We ran DFT-LDA on BiRuO3 (space group R3c) and found that its volume is 11.6 Å³/atom.
We ran GGA-PBE on HfSnS4 (space group P-4m2) (remark: doubtful: it includes the strain energy of another functional's geometry) and found that its formation energy is -0.74 eV/atom.
We ran HSE06@PBE on AgLaNCl (space group R3m, No. 160) and found that its calculated band gap is 2.70 eV.
We ran GGA-PBEsol on Al3NPSb (space group P3m1) (+1.5% uniaxial strain along [11-20]) and found that its lattice constant a is 3.675 Å, its lattice constant c is 9.665 Å, its density is 3.603 g/cm³, its mean distance to the nearest neighbour is 2.173 Å, its shortest distance from Al to its first shell of neighbours is 1.863 Å and its longest distance from Al to its first shell of neighbours is 2.379 Å.
We ran PBE+U on Eu₃ZrBi₃Sb₂ (space group P6₃/mcm, No. 193) and found that its largest spin moment on one atom is 6.740 μB.
When Ag₂AlGaS₄ (space group I4̄, No. 82) is calculated with GGA-PBEsol, the volume is 20.8 Å³/atom.
We ran GGA-PBE on TiRhAl (space group P3m1, No. 156) (remark: doubtful: differences from other cells or methods may come from unequal k-meshes, smearings or other settings) and found that its shear modulus (Hill average) is 44.36 GPa, its Young's modulus (Hill average) is 119.9 GPa, its elastic constant C11 is 206.2 GPa, its elastic constant C12 is 62.60 GPa, its elastic constant C13 is 108.3 GPa and its elastic constant C33 is 275.8 GPa.
When Co2AgAl (space group P-6m2) is calculated with EAM (force field), the volume is 14.0 Å³/atom.
We ran PET-OMat-S (machine-learned potential) on K₂PtSeS (space group Pmmm, No. 47) ((001) in-plane biaxial strain of -2.4%) and found that its energy relative to the unstrained cell is 9.292 meV/atom and its mean in-plane stress, positive in tension is -2.414 GPa.
We ran GGA-PBEsol on ZrSn₃S₈ (space group R3̄m, No. 166) ((0001) in-plane biaxial strain of -0.75%) and found that its hole mass (harmonic mean over directions) is 0.922 m_e.
When HfTiTa₂Si₄ (space group Pmm2, No. 25) is calculated with GGA-PBE, the density of states within about 0.2 eV of the Fermi level is 0.498 states/eV per atom.
We ran GGA-PBEsol on In₇AlN₃Sb₅ (space group P3m1, No. 156) and found that its volume is 26.0 Å³/atom.
We ran GGA-PBEsol on cubic Mn₃Ga (space group Fm3̄m, No. 225) (without spin polarization) and found that its volume is 11.1 Å³/atom.
We ran GFN1-xTB (tight binding) on Ga₄P₃Sb (space group Amm2, No. 38) and found that its volume is 23.9 Å³/atom.
When AlGaP₂ (space group P3m1, No. 156) is calculated with GGA-PBE, the elastic constant C33 is 172.3 GPa, the elastic constant C44 is 39.24 GPa, the Poisson's ratio (Hill average) is 0.249, the Vickers hardness (empirical estimate) is 7.237 GPa, the longitudinal speed of sound in a polycrystal is 6.744 km/s and the transverse speed of sound in a polycrystal is 3.897 km/s.
We ran GW (G0W0@PBE) on SrZrO₃ (space group P4mm, No. 99) (P = 9 GPa) and found that its calculated smallest direct gap is 5.341 eV.
When InB2P3 (space group Imm2) is calculated with r²SCAN, the calculated band gap is 0.23 eV.
When fluorite-type CoSi2 (space group Fm-3m) is calculated with optB88-vdW, the density of states within about 0.2 eV of the Fermi level is 0.353 states/eV per atom, the mean Fermi velocity is 7.371 10⁵ m/s, the shear modulus (Hill average) is 61.26 GPa, the Young's modulus (Hill average) is 164.1 GPa, the elastic constant C11 is 225.3 GPa and the elastic constant C12 is 142.6 GPa. In the lab, CoSi2 (Fm-3m) shows a Young's modulus of 160 GPa, a C11 of 225 GPa (single crystal, 298 K, ultrasonic) and a C12 of 138 GPa (single crystal, 298 K, ultrasonic).
When Ti₄VCrC₄ (space group C2/m, No. 12) is calculated with GFN1-xTB (tight binding), the volume is 10.5 Å³/atom.
When a 2D sheet of Pt₄SeS₇ (in-plane ε_xx = ε_yy = +1%) is calculated with GGA-PBE (remark: doubtful), the ionization energy is 6.32 eV.
We ran SevenNet-0 (machine-learned potential) on Na4PtO4 (space group I4/m) and found that its shear modulus (Hill average) is 10.47 GPa, its Young's modulus (Hill average) is 27.43 GPa, its elastic constant C11 is 27.90 GPa, its elastic constant C12 is 12.02 GPa, its elastic constant C13 is 32.55 GPa and its elastic constant C33 is 82.42 GPa.
When PbZrO₃ (space group Amm2, No. 38) ((001) in-plane biaxial strain of -1.2%) is calculated with GGA-PBE, the longest distance from Zr to its first shell of neighbours is 2.251 Å and the strain normal to the (001) plane is 1.142 %.
We ran GGA-PBE on a 2D sheet of VSe₂ and found that its lattice constant a is 3.341 Å, its mean distance to the nearest neighbour is 2.506 Å, its height between the outermost atoms is 3.200 Å, its shortest distance from V to its first shell of neighbours is 2.506 Å and its longest distance from V to its first shell of neighbours is 2.506 Å.
We ran GGA-PBE on Zr₂CN (space group C2/c, No. 15) and found that its volume is 12.6 Å³/atom.
We ran PET-OMat-S (machine-learned potential) on MgAlPO₅ (space group P2₁/c, No. 14) (shear strain of +3.38% between the [010] and [001] directions) and found that its energy relative to the unstrained cell is 2.095 meV/atom and its shear stress is 1.538 GPa.
We ran DFT-LDA on GeSi₅C₆ (space group P31m, No. 157) ((101̄0) in-plane biaxial strain of +0.5%) and found that its hole mass (harmonic mean over directions) is 0.698 m_e, its energy relative to the unstrained cell is 0.909 meV/atom and its mean in-plane stress, positive in tension is 2.808 GPa.
When Ga₇As₆Sb (space group I4̄m2, No. 119) ((001) in-plane biaxial strain of -0.8%) is calculated with GGA-PBEsol, the lattice constant a is 4.024 Å, the lattice constant c is 40.25 Å, the density is 5.399 g/cm³, the mean distance to the nearest neighbour is 2.464 Å, the shortest distance from Sb to its first shell of neighbours is 2.583 Å and the longest distance from Sb to its first shell of neighbours is 2.583 Å.
When wurtzite AlP (space group P63mc) is calculated with GGA-PBEsol, the shear modulus (Hill average) is 44.08 GPa, the Young's modulus (Hill average) is 113.1 GPa, the elastic constant C11 is 152.1 GPa, the elastic constant C12 is 61.23 GPa and the elastic constant C13 is 45.92 GPa.
When W₃Ta₅ (space group P2/m, No. 10) is calculated with r²SCAN, the volume is 17.2 Å³/atom.
We ran rev-vdW-DF2 on WMo₃O₈ (space group P6̄m2, No. 187) (-2% uniaxial deformation along [11̄00]) and found that its hole mass (harmonic mean over directions) is 0.558 m_e, its energy relative to the unstrained cell is 6.543 meV/atom and its uniaxial stress, positive in tension is -8.943 GPa.
We ran GGA-PBEsol on HfTi₃O₈ (space group C2/m, No. 12) ((100) in-plane biaxial strain of +2%) and found that its longest distance from Ti to its first shell of neighbours is 2.010 Å and its strain normal to the (100) plane is -2.506 %.
When cubic perovskite BaZrO₃ (R3m symmetry prior to optimization) is calculated with GGA-PBE, the calculated smallest direct gap is 3.442 eV. When it is measured, the smallest direct gap is 5.3 eV (cubic perovskite, Gamma-Gamma).